Simulation summary

We ran DFT-r2SCAN on an O atom (bonded to 1 In, 1 Ga and 2 Zn; 2.69 Å from the defect) at an O vacancy holding one H (charge +1; as H on metal; the missing O was bonded to 2 In, 1 Ga and 1 Zn; nearest metals Ga at 1.9 Å, In at 2.3 Å, Zn at 2.5 Å, In at 2.7 Å and In at 3.9 Å) in non-crystalline In–Ga–Zn oxide with [In]:[Ga]:[Zn] = 4:1:1 (remark: such values missed their lab check; a learned potential made the glass) and found that its quadrupole coupling C_Q of ¹⁷O is -3.59 MHz and its field-gradient asymmetry η is 0.72.
When Al on Hf's site next to W on Hf's site in HfZrO4 (Pc) (polar orthorhombic phase, Hf and Zr in alternate (001) planes, charge 0, spin 1/2, about C1 symmetry, nucleus: W with 7 O at 1.89 to 2.29 Å, part of the defect and with the most spin) is calculated with DD-PBE0 on HSE06 geometries (remark: transition-metal guests' couplings missed their lab check; the orbital term is left out, and may be large; the isotropic part lacks core polarization), the axial ¹⁸³W hyperfine coupling b (A∥ = a + 2b) is -35.6 MHz.
We ran r2SCAN+rVV10 on a surface Cu atom (bonded to 9 Cu, and to Cl of the adsorbate; level with the adsorbate-free surface's top heavy atom; one of 5 alike) beside the adsorbed product of the step WCl5 → WCl4* + Cl* on clean Cu(111) (coverage 1.14 per nm²) (remark: may be in another magnetic state; the product may have lower forms) and found that its shortest bond length Cu-Cu is 2.44 Å, its longest bond length Cu-Cu is 2.59 Å and its bond length Cu-Cl (to the adsorbate) is 2.33 Å.
We ran DFT-PBEsol on polar orthorhombic (Pca21) ZrO2 with Y on 6.25% of the cation sites and V on 6.25% of the cation sites (stress-free, one quasi-random Zr28Y2V2O64 cell) (remark: not checked against measurements) and found that its calculated band gap (counting any defect levels) is 1.81 eV.
When S on O's site next to W on Hf's site in monoclinic HfO2 (P21/c) (charge 0, spin 1, on the O site with 3 Hf at a mean 2.08 Å, about C1 symmetry, nucleus: W with 6 O at 2.07 to 2.18 Å and 1 S at 2.28 Å, part of the defect and with the most spin) is calculated with PBEsol on HSE06 geometries (remark: transition-metal guests' couplings missed their lab check; much of the isotropic part may be the PAW potential's error; the PAW potential made test molecules' isotropic parts too large; the orbital term is left out, and may be large; the isotropic part lacks core polarization), the isotropic ¹⁸³W hyperfine coupling a is -101 MHz.
We ran PBE0-D3(BJ)//ωB97X-D3(BJ) on the gas-phase oxygen atom transfer reaction Pt(PF3)3 + N2O → PtO(PF3)3 + N2 (remark: the same calculation in ωB97M-V missed its lab check on transition metals' reaction enthalpies; a species has a lower, rearranged form; strong spin-orbit coupling is left out; a species is a high-lying triplet, not what would really form) and found that its reaction enthalpy at 298 K is 98.8 kJ/mol.
We ran DD-r2SCAN on an arsenic vacancy neighboring a sulfur-on-arsenic substitution in zinc-blende GaAs (net spin 0 μB at charge +2 and 1 μB at charge +1) (remark: one charge is never the lowest (negative U); the pair isn't bound at some charges; the carrier changes its orbital on the way; one vibration describes it poorly; such barriers missed their lab check, and real ones can be far lower) and found that its Marcus capture barrier (electron capture at charge +2) is 0.03 eV, its classical capture barrier from the configuration-coordinate curves (hole capture at charge +1) is 0.01 eV and its Marcus capture barrier (hole capture at charge +1) is 0.00 eV.
When HF/Si0.5Ge0.5(100)-p(2×2) (buckled dimers) at 4.9 HF nm⁻², from the clean surface (1.23 nm² cell) is calculated with r2SCAN+rVV10 (remark: a rebuilt layer, which a real surface needn't reach; one random arrangement of the alloy), the mean Bader charge before the modification (lifted surface Si bonded to 3 F of the added atoms) is 0.21 e and the mean Bader charge after the modification (lifted surface Si bonded to 3 F of the added atoms) is 2.60 e.